| Formula | System | Theory | Remark | Result |
|---|---|---|---|---|
| amorphous SiO2 with 4.1 OH per nm² | reaction O-H* + AlMe3 → O-AlMe2* + CH4 (AlMe3 = trimethylaluminium) at a full inhibitor layer of (dimethylamino)trimethylsilane (bound by SiMe3(NMe2) + H* → SiC3H9* + C2H7N; 2.8 per nm²), less one molecule per cell,, 1.45 nm² cell, gas at 10 Pa | transition-state theory on rev-vdW-DF2//r²SCAN+rVV10 | not checked against measurements; one patch of a glass that a learned potential made; the slab has a lower form; with estimated vibrations | Arrhenius activation energy of the reaction from the adsorbed state (250 °C) 0.66 eV; log10 of the rate constant of the reaction from the adsorbed state in s⁻¹ (250 °C) 6.8; log10 of the reverse rate constant in s⁻¹ (250 °C) -11.5; Arrhenius activation energy of desorption of the gaseous product (250 °C) 0.09 eV; log10 of the rate constant of desorption of the gaseous product in s⁻¹ (250 °C) 12.1; log10 of the reaction probability per collision (250 °C) -5.4 |
| amorphous Si3N4 with 4.3 F and 4.3 NH per nm² | reaction aniline → NHPh* + H* (by N-H scission, opening one of the surface's Si-N bonds), 1.16 nm² cell, gas at 10 Pa | transition-state theory on ωB97M-V//r²SCAN+rVV10 | r2SCAN+rVV10 missed its lab check on sticking probabilities; its edge-sharing tetrahedra may be unusually reactive; one patch of a glass that a learned potential made; the slab has a lower form | Arrhenius activation energy of the reaction from the adsorbed state (250 °C) 1.15 eV; log10 of the rate constant of the reaction from the adsorbed state in s⁻¹ (250 °C) 1.8; log10 of the reverse rate constant in s⁻¹ (250 °C) -1.9; log10 of the forward rate per site in s⁻¹, ignoring the reverse reaction (250 °C) -4.1 |